Simulation summary

With r2SCAN+rVV10, we obtain for VNi₂Si₃ (space group R3m) a DOS near EF (about ±0.4 eV) of 0.496 states/eV per atom.